Calculated properties

amorphous InGaZnO4, O atom (bonded to 2 In and 2 Zn at 1.94 to 2.17 Å), defect-free, quenched sample 1
functional: r2SCAN with semicore states
remark: such values missed their lab check; a learned potential made the glass
electric quadrupole coupling constant C_Q of the O-17 nucleus: 1.78 MHz